Calculated properties

compound, space group, system, method, remark, calculated band gap [eV], measured
Bi3Sb5P6Se2, Cm, -, DFT-LDA, -, 0.0, -
Mg3YZn3, P63/m, "(0001) surface, 6.8 Å film", DFT-LDA, -, 0.0, -
Au2Cu3InSn6 (10-10) surface, P-3m1, 3.7-Å-thick slab, HSE06 hybrid DFT, -, 0.0, -
ScNi2Cu4, I4/mmm, "(101) surface, 7.4 Å film", HSE06 hybrid DFT, -, 0.0, -
TiVSi4, C2/m, -, DFT (PBEsol), -, 0.0, -
Ca3Y (101) surface, P4/nmm, 11.1-Å-thick slab, HISS, -, 0.0, -
PtHg, -, "(110) slab, around 8 angstroms thick, outermost mercury swapped out for cadmium", HSE06 hybrid DFT, -, 0.0, -
Hf2CSi (11-20) surface, P63/mmc, 4.9-Å-thick slab, HISS, -, 0.0, -
VFeMo6B8, Cm, -, HSE06 hybrid DFT, -, 0.0, -
Y3AuZn2Al3, P-62m, -, BEEF-vdW, -, 0.0, -
Ta3Mo4Cr (110) surface, P4/mmm, 11.1-Å-thick slab, HSEsol, -, 0.0, -
LuCuC, P42/mmc, -, vdW-DF, -, 0.0, -
LuOBr, R-3m, "sheet, 1 layer", DFT-LDA, -, 3.6, -
IrCu3 (10-10) surface, P63/mmc, 13.4-Å-thick slab, HSE06 hybrid DFT, -, 0.0, -
ordered Zn0.625Hg0.375Se0.5Te0.5, Cm, -, B1WC, -, 0.5, -
Be2SiGePSbAs2, P1, -, HSE06 hybrid DFT, -, 0.7, -
ordered Zr0.25Ti0.75N, I4/mmm, -, HSE06 hybrid DFT, -, 0.0, -
CaSe2O5 (001) surface, C2/c, 13.4-Å-thick slab, HISS, -, 5.6, -
CaLa2ZrO6 (10-10) surface, R-3, 3.4-Å-thick slab, r2SCAN meta-GGA, -, 3.3, -
RhGaO4, I41md, "(110) surface, 11.2 Å film", HISS, doubtful, 0.2, -
RbVBr3, -, "(10-10) slab, around 13 angstroms thick, outermost rubidium swapped out for sodium", PBEsol+DMFT, -, 2.1, -
In2ZrI6, R-3, "freestanding sheet, 2 ML", HISS, -, 2.2, -
CoNiCuAl2, P3m1, "(11-20) surface, 7.8 Å film", mBEEF, -, 0.0, -
Mg2Pt (101) surface, I4/mcm, 18.9-Å-thick slab, HSE06 hybrid DFT, -, 0.0, -
Sr2FeNbO6 (010) surface, P21/c, 8.3-Å-thick slab, HSE06 hybrid DFT, not the ground state, 2.6, "bulk Sr2FeNbO6 (cubic double perovskite, Fm-3m): band gap = 2.06 eV"
Ti6CBi2, I4/mmm, -, HSE06 hybrid DFT, -, 0.0, -
TiSn4S9Se, Cm, "freestanding sheet, 1 monolayer", HSE06+D3(BJ), "doubtful: differences from other cells or methods may come from unequal k-meshes, smearings or other settings", 1.2, -
ordered Li2MgSnSe0.5S3.5, P1, -, PBE0, -, 4.2, -
ordered InSe0.5S0.5 (110) surface, Pmn21, 3.8-Å-thick slab, HSE06 hybrid DFT, -, 1.6, -
MgRh4Ge6 (001) surface, I-42m, 4.5-Å-thick slab, HSE06 hybrid DFT, -, 0.0, -
Rh3Sn, Pm-3m, "(111) surface, 11.3 Å film", HSE06 hybrid DFT, -, 0.0, -
GeAs2Te4, R-3m, -, r2SCAN+rVV10, -, 0.3, -